We ran DFT-r2SCAN on a Ga atom (bonded to 5 O; 3.14 Å from the defect) at an O vacancy holding two H (charge 0; as two H on metals; the missing O was bonded to 1 Ga and 2 Zn; nearest metals Zn at 1.5 Å, Zn at 2.7 Å, Zn at 2.8 Å, Zn at 3.5 Å and Ga at 3.5 Å) in amorphous InGaZnO4 (remark: not checked against measurements; a learned potential made the glass; the structure isn't a minimum in HSE06; includes a lasting rearrangement of the glass; with the core hole its sign may differ) and found that its initial-state Ga 1s core-level binding energy shift relative to the Ga average in the defect-free film is 0.07 eV and its initial-state gallium 1s core-electron binding energy minus that of the same atom without the defect is -0.05 eV.